| Compound | Symmetry | Case | Method | Density of states within about 0.2 eV of the Fermi energy [states/eV per atom] |
|---|---|---|---|---|
| PdAgSn4 | P4/mmm | (101) face, thickness t = 15.1 Å | DFT (r2SCAN) | 0.455 |
| Ba2Pd6CuP | R-3m | - | hybrid DFT (HSE06) | 0.148 |
| MgCu3Zn2 | P6_3/mmc | (10-10) face, thickness t = 7.2 Å | WC | 0.265 |
| Sr3RuC4 | C2/m | (010) face, thickness t = 9.4 Å | DFT-PBEsol | 0.658 |